compound & space group & theory & result \\
\hline
Tb$_{2}$SeS & R$\bar{3}$m, No. 166 & r2SCAN & density 7.86 g/cm^3; ΔE vs. competing phases -7 meV/atom; total density of states (TDOS) at E$_{F}$ 0.32 per eV per atom \\
SrCuSF & P4/nmm, No. 129 & HSE06 & magnetic moment 0.00 Bohr magnetons per atom \\